First-principles data

Formula; Symmetry; System; Theory; Density of states within about 0.4 eV of the Fermi energy [states/eV per atom]
Ag1 Al4 Ti3; P2/m, No. 10; W-for-Ti substitution (next to 8 Al and 4 Ti), 16.7% W doping; r2SCAN; 0.575